Computed values

(001)-oriented Ni₂CoSe₄ surface [C2/m], 5.3 Å film; BEEF-vdW; work function: 5.41 eV
BaMnIrAs2 [I-4m2], (100) surface, 3.9 Å film; r2SCAN (remark: not the ground state); work function: 3.95 eV
(101̄0)-oriented ScS surface [P6₃/mmc], 12.3 Å film; PBEsol; work function: 3.65 eV
(100)-oriented Pd₂LaSbP surface [P4/nmm], 4.5 Å film; LDA; work function: 4.57 eV
(100)-oriented FeRuLaSi₂ surface [I4̄m2], 8.2 Å film; r2SCAN (remark: doubtful); work function: 3.88 eV
(100)-oriented CoRuTi₂Si₂ surface [Pmn2₁], 3.8 Å film; HSE06; work function: 4.01 eV
LaIrAs2 [R-3m], (11-20) surface, 10.2 Å film; HSE06; work function: 3.77 eV
(001)-oriented Nb₂Ti₃C₄ surface [C2/m], 6.5 Å film; HSE06; work function: 3.34 eV
(001)-oriented SnIn₄Mg₄ surface [I4/mmm], 8.8 Å film; r2SCAN+SOC; work function: 3.94 eV
(001)-oriented W₅Ta₆Ti surface [Immm], 13.6 Å film; HISS; work function: 5.07 eV
Zn₃AuCa, (100)-oriented slab, about 8 Å thick; PBEsol; work function: 3.65 eV
(101)-oriented Rh₃Si surface [I4/mcm], 8.6 Å film; MS1; work function: 4.81 eV
(101̄0)-oriented BiInAu surface [P6₃mc], 7.8 Å film; r2SCAN (remark: doubtful); work function: 4.10 eV
(110)-oriented AlZnTi₃ surface [Cmcm], 7.6 Å film; r2SCAN; work function: 3.65 eV
(001)-oriented Ni₆Pt₅Co surface [Immm], 5.6 Å film; r2SCAN; work function: 5.11 eV
Sr4Mg5La [P4/mmm], (110) surface, 5.7 Å film; HSE12s; work function: 2.78 eV
(111)-oriented L12 Al₃Ti surface [Pm3̄m], 6.8 Å film; LDA; work function: 4.69 eV
(112̄0)-oriented MoN₂ surface [P6̄m2], 5.8 Å film; vdW-DF3-opt1; work function: 3.86 eV
Pd₃La₃Ge, (010)-oriented slab, about 9 Å thick (on the ordered crystal's own axes), with Sc for the outermost La; HSE06; work function: 3.46 eV
(112̄0)-oriented AlBa₃N₃ surface [P6₃/m], 8.0 Å film; PBEsol+D3(BJ); work function: 1.54 eV
YSc4AlN6 [C2/m], (100) surface, 14.2 Å film; PBEsol; work function: 3.04 eV
VIr8Ni2 [C2/m], (100) surface, 19.5 Å film; PBEsol; work function: 4.92 eV
(110)-oriented Zn₄Cr surface [I4/m], 8.4 Å film; r2SCAN; work function: 4.15 eV
CoPt [R3m], (11-20) surface, 6.7 Å film; BEEF-vdW; work function: 5.04 eV
(101̄0)-oriented FeV₃Nb₂ surface [P6₃/mmc], 12.9 Å film; HSE06; work function: 4.24 eV
AuPtHf₂, (001)-oriented slab, about 13 Å thick (on the ordered crystal's own axes), with Sc for the outermost Hf; HSE06; work function: 2.84 eV
(112̄0)-oriented Ti₅Mg surface [P6̄m2], 4.4 Å film; LDA; work function: 3.27 eV
(100)-oriented Nb₄SiBi₂ surface [I4/mcm], 10.5 Å film; GAM; work function: 4.05 eV
CuP₄, (010)-oriented slab, about 7 Å thick; HSE06; work function: 5.29 eV
PtY₂As₂, (112̄0)-oriented slab, about 8 Å thick (on the ordered crystal's own axes), with Ag for the outermost Pt; HISS; work function: 3.50 eV
(100)-oriented Sc₂Ca₂Sb₂P surface [I4/mmm], 4.8 Å film; HSE06; work function: 2.86 eV
(100)-oriented VTi₂Ge₂ surface [P4/mbm], 9.8 Å film; PBEsol; work function: 4.09 eV